Q: What does r2SCAN give for La2CoSn2 (C2/m)?
A: The elastic stiffness C11 is 105 GPa, the elastic stiffness C12 is 33.4 GPa, the elastic stiffness C13 is 19.6 GPa, the elastic stiffness C22 is 108 GPa, the elastic stiffness C23 is 45.8 GPa and the elastic stiffness C33 is 90.0 GPa.

Q: What does r2SCAN give for CaZnO2 (Pnma)?
A: The elastic stiffness C11 is 182 GPa, the elastic stiffness C12 is 57.5 GPa, the elastic stiffness C13 is 30.0 GPa, the elastic stiffness C22 is 255 GPa, the elastic stiffness C23 is 74.5 GPa and the elastic stiffness C33 is 242 GPa.

Q: What does r2SCAN give for ScFeRh2 (Fm-3m)?
A: The absorption cross section per unit volume of a small sphere in water from 400 to 700 nm is 13 μm²/μm³ and the absorption cross section per unit volume of a small sphere in water from 700 to 1350 nm is 4.3 μm²/μm³.

Task: estimate the r2SCAN result for TiW3 (Fm-3m).
Answer: G-modulus 89.4 GPa, tensile modulus 241 GPa, transverse contraction ratio 0.35, D_calc 15.8 g/cm³, inverse volume compressibility 262 GPa and universal anisotropy index A^U 0.05